Computed values

α-cristobalite SiO2(101) surface with 4.9 single silanol groups/nm², reaction O-SiH2I* + OH → O-SiHI* + H2O (hydrogen abstraction by a radical; following O-H* + SiH2I2 → O-SiH2I* + HI; the grafted Si is bonded to one O of the surface), slab area 1.63 nm² per cell by transition-state theory on HSE06-D3(BJ)//r2SCAN+rVV10 with a ωB97M-V cluster correction (remark: not checked against measurements; a lower path may exist; depends by tenths of an eV on whether the radical is hydrogen-bonded; depends on whether the radical takes a hydrogen bond; the saddle may be that of another motion) -> log10 of the rate constant of crossing the barrier in s⁻¹ (from the adsorbed state, 400 °C) 12.0